DFT results

Crystal; Symmetry; System; Functional; Fluorine Bader net charge at a total defect charge of +1 [e]; Fluorine Bader net charge at a total defect charge of -1 [e]
Al3 In1 P4; P-43m; F_i center, an ordered alloy; DFT-r2SCAN; -0.90; -0.98